formula & space group & case & method & remark & result \\
\hline
gaseous molybdenum hexafluoride (MoF6) & - & Mo atom (bonded to 6 F), molecule in isolation & r²SCAN ΔSCF on r²SCAN+rVV10 geometries & its lab check passed, but lacked some of these elements; functionals disagree widely; less sure for a transition metal in a compound & core-level Mo 3d5/2 binding-energy shift (relative to Mo bonded to 6 C in gaseous hexacarbonylmolybdenum) 8.82 eV; initial-state part of the Mo 3d5/2 shift (relative to Mo bonded to 6 C in gaseous hexacarbonylmolybdenum) 7.49 eV; final-state (screening) part of the Mo 3d5/2 shift (relative to Mo bonded to 6 C in gaseous hexacarbonylmolybdenum) 1.33 eV \\
antipolar Pbca phase of ZrO2 with 9.38% Ti substitution on the cation sublattice & - & fully relaxed, single Zr29Ti3O64 SQS & HSE06 on r²SCAN+rVV10 geometries & not checked against measurements & calculated band gap (counting any defect levels) 4.61 eV \\
gas-phase reaction BMe2I → BMe2 + I & - & - & a collision-limit estimate on PBE0-D3(BJ) & not checked against measurements & log10 of an upper bound on the high-pressure rate constant in s⁻¹ (200 °C) -22.1; log10 of an upper bound on the high-pressure rate constant in s⁻¹ (300 °C) -15.3; log10 of an upper bound on the high-pressure rate constant in s⁻¹ (400 °C) -10.6 \\
amorphous HfO2 with 6.7 OH per nm² & - & reaction ZrCl4 → ZrCl3* + Cl*, 1.19 nm² cell, gas at 10 Pa & transition-state theory on r²SCAN+rVV10 & this method missed its lab check on sticking probabilities; includes a surface proton's move; one patch of a glass that a learned potential made; the product can fall back, so it assumes a further step that takes 1 s & log10 of the net rate per site in s⁻¹, ignoring competing reactions (150 °C) -4.4; log10 of the net rate per site in s⁻¹, ignoring competing reactions (250 °C) -3.4; log10 of the net rate per site in s⁻¹, ignoring competing reactions (350 °C) -2.8; log10 of the net rate per site in s⁻¹, ignoring competing reactions (450 °C) -2.3 \\
alpha-quartz SiO2 & P3221, no. 154 & O interstitial, lowest-energy configuration for each charge state & r2SCAN meta-GGA & not checked against measurements & transition level above valence band (0/-1) 3.09 eV; pressure coefficient of the transition level's height above the valence band (0/-1) -42 meV/GPa; pressure coefficient of the transition level's depth below the conduction band (0/-1) 135 meV/GPa \\
elementary step Al(CH3)3I* + TiI3* → Al(CH3)2I* + Ti(CH3)I3* on the Al-terminated (110) surface of γ-TiAl & - & - & harmonic transition-state theory on optB88-vdW//rev-vdW-DF2 & the same calculation in rev-vdW-DF2 missed its lab check on barriers; the saddle is only one stage's, and another may be higher; a lower minimum lies just before the saddle; DFT didn't follow the whole path; a reactant or product has no intact minimum & log10 of the forward rate constant in s⁻¹ (200 °C, per site at unit coverages) 10.9; log10 of the forward rate constant in s⁻¹ (300 °C, per site at unit coverages) 11.1; log10 of the forward rate constant in s⁻¹ (400 °C, per site at unit coverages) 11.2 \\
Ru(0001), with a quarter layer of O in hcp hollows (2×2) & - & Si atom (in C2H6ClSi; bonded to 2 C and Cl, and to O of the surface) of reacted SiMe2Cl2 (split into C2H6ClSi (on O and Ru) and Cl (on Ru)), coverage 0.99 per nm² & r²SCAN on r²SCAN+rVV10 geometries & other products may be lower & Bader charge of Si (ground state) 2.89 e; Bader charge of Si (with the core hole, counting its charge) 2.28 e; adsorbate's gain of Bader electrons with the core hole (which overstates the charge transfer) 0.60 \\
CH2CHCCH2* + O* → CH2CCHCH* + OH* on Ir(111) & - & - & harmonic transition-state theory on r²SCAN+rVV10//rev-vdW-DF2 & the same calculation in rev-vdW-DF2 missed its lab check on barriers & log10 of the forward rate constant in s⁻¹ (200 °C, per site at unit coverages) -2.0; log10 of the forward rate constant in s⁻¹ (300 °C, per site at unit coverages) 0.7; log10 of the forward rate constant in s⁻¹ (400 °C, per site at unit coverages) 2.6; log10 of the backward rate constant in s⁻¹ (300 °C, per site at unit coverages) 2.1 \\
the gas-phase dissociation MoO2Cl(NEtMe)⁻ → MoO2Cl + NEtMe⁻ & - & - & ωB97M-V//ωB97X-D3(BJ) & not checked against measurements & dissociation energy at 0 K 4.76 eV \\
loss of Br⁻ from SiHBrI2 on gas-phase electron attachment to leave neutral SiHI2 & - & - & r²SCAN-D4//ωB97X-D3(BJ) & not checked against measurements & thermochemical threshold energy at 0 K 0.32 eV \\
GaN & - & Ga monovacancy neighboring an interstitial H atom, charge -1, spin 1/2, about C1 symmetry, nucleus: H with 1 N at 1.03 Å, part of the defect, 2.76 Å from the atom with the most spin & DD-PBE0 on HSE06 geometries & - & isotropic ¹H hyperfine coupling a 0.39 MHz; axial ¹H hyperfine coupling b (A∥ = a + 2b) 3.52 MHz; net spin on the atom (in its Voronoi cell) 0.004 electrons \\
Mo segregant at the coincidence interface between Rh(111) and β-Si3N4(0001) & - & 1.56 nm² of interface per solute atom, surface cell ratio 25:3, relative rotation 30°, residual Si3N4 strain 2% / 2% & r2SCAN meta-GGA & not checked against measurements; an idealized interface, with no sites tried inside the Si3N4; the host has moments that may be an artifact; includes a transfer of charge that parted faces wouldn't have & free-surface segregation energy from a substitutional site in bulk Rh (negative if bound) (solute on the Si3N4 fracture surface) 1.97 eV \\
gas-phase dissociative electron attachment e⁻ + SnH2(NCMe) → SnH(NCMe) + H⁻ & - & NCMe: acetonitrile & CCSD(T)//ωB97X-D3(BJ) & not checked against measurements & thermochemical threshold energy at 0 K 1.99 eV \\
the reaction SiHCl3* → SiCl3* + H* on Si-terminated tetragonal MoSi2(112) precovered with 16.9 F per nm² & - & 1.24 nm² cell & harmonic transition-state theory on rev-vdW-DF2 & this method missed its lab check on clean surfaces' barriers; the surface itself rearranges; the layer rearranges into a higher form than its reference, and a lower one may exist; may include a further rebuilding of the surface; further bonds break past the saddle & log10 of the forward rate constant in s⁻¹ (200 °C) -23.9; log10 of the forward rate constant in s⁻¹ (300 °C) -17.6; log10 of the forward rate constant in s⁻¹ (400 °C) -13.2; log10 of the backward rate constant in s⁻¹ (300 °C, per site at unit coverages) -6.5; log10 of the reaction probability per collision from the gas (300 °C, if the layer doesn't block it) -30.8 \\
the reaction CH3CHCH* → CH3CCH* + H* on Co(0001) & - & - & optB88-vdW//rev-vdW-DF2 & the same calculation in rev-vdW-DF2 missed its lab check & activation barrier from the adsorbed reactant 0.27 eV \\
Li2PtIn & F-43m, no. 216 & - & r²SCAN with spin–orbit coupling & not checked against measurements & ballistic conductance per area (across the (001) plane) 0.793 ×10¹⁵ S/m²; ballistic conductance per area (across the (110) plane) 0.760 ×10¹⁵ S/m²; ballistic conductance per area (across the (111) plane) 0.769 ×10¹⁵ S/m²; ballistic conductance per area (mean over all planes) 0.773 ×10¹⁵ S/m² \\
the reaction SiHBr2* → SiHBr* + Br* on Si-terminated C54-TiSi2(111) & - & - & optB88-vdW//rev-vdW-DF2 & not checked against measurements & reaction energy (each species adsorbed separately) -0.11 eV \\
zinc-blende InP & F-43m & vacancy of In, charge -2, spin 1/2, about C3v symmetry, nucleus: P with 4 In at 2.56 to 2.58 Å, 4.08 Å from the atom with the most spin, mean of 3 alike & PBEsol on HSE06 geometries & - & net spin on the atom (in its Voronoi cell) 0.045 electrons \\
a-SiC:H (42 at.% H, Si40C44H60) & - & reaction Si-Si + H2O → Si-OH + H-Si of one molecule with one Si-Si bond, one representative bond, r = 2.4 Å, attacked atom Si (neighbors H ×1, C ×1, Si ×2), leaving atom Si (neighbors C ×3, Si ×1, angles to the bond 89°/111°/119°) & rev-vdW-DF2 on r²SCAN+rVV10 geometries & not checked against measurements; the glass is a bond-switching model & energy of the molecule beside the bond before it reacts (relative to the free gas and the empty glass) -0.43 eV \\
amorphous InGaZnO4 quenched at 3 K/ps & - & O atom (bonded to 1 In and 3 Ga; 3.70 Å from the defect) at an O vacancy (charge +2; the missing O was bonded to 3 In and 1 Zn; nearest metals In at 2.2 Å, In at 2.3 Å, In at 2.6 Å, Zn at 2.7 Å and Ga at 3.1 Å) & HSE06 on r²SCAN geometries & such values missed their lab check; a learned potential made the glass & quadrupole coupling C_Q of ¹⁷O -2.91 MHz \\
m-ZrO2(-111) fluorinated to 18.0 F per nm² & - & reaction Zr(Me2amd)* + F* + H(Me2amd)(g) → Zr(Me2amd)2* + HF(g) (Me2amd = N,N'-dimethylacetamidinate) at a top Zr atom (originally bonded to already come out onto the surface, 6.4 Å from its site, and has 6 F), 1.33 nm² supercell with the surface rebuilt & ωB97M-V//r²SCAN+rVV10 & not checked against measurements; includes a rearrangement of the surface; the surface has many rebuilt forms, and lower ones may exist; the surface is metastable, as it has a lower form & reaction energy of the ligand's uptake -0.28 eV \\
Si & Fd-3m, no. 227 & positive (interstitial-type) Frank partial with an F interstitial, Burgers vector 1/3⟨111⟩, line along ⟨110⟩, fault plane (111), core structure: 5/7 ring, with every atom fourfold, one defect per 15.4 Å of line & HSE06 on r²SCAN geometries & the same calculation in r2SCAN missed its lab check & binding energy to the dislocation (positive if they attract, charge +1) 1.18 eV; binding energy to the dislocation (positive if they attract, charge -1) 1.14 eV \\
bulk tetragonal BaTiO3 (space group P4mm) & - & at -0.6% biaxial strain in its (001) plane & r²SCAN+rVV10 & not checked against measurements & edge a of its 5-atom cell 3.941 Å; edge b of its 5-atom cell 3.941 Å; edge c of its 5-atom cell 4.094 Å \\
LiCaSi2 & Pnma & r2SCAN structure, axes b < a < c & HSE06 + Boltzmann transport with a constant mean free path & the same calculation in r2SCAN missed its lab check; so anisotropic that a polycrystal's value can lie far from the mean & ordinary weak-field Hall coefficient at 295 K (negative if electron-like) (field along a) 4.36 ×10⁻¹⁰ m³/C; ordinary weak-field Hall coefficient at 295 K (negative if electron-like) (field along b) 9.05 ×10⁻¹⁰ m³/C; ordinary weak-field Hall coefficient at 295 K (negative if electron-like) (field along c) 4.93 ×10⁻¹⁰ m³/C; ordinary weak-field Hall coefficient at 295 K (negative if electron-like) (averaged over directions) 6.11 ×10⁻¹⁰ m³/C \\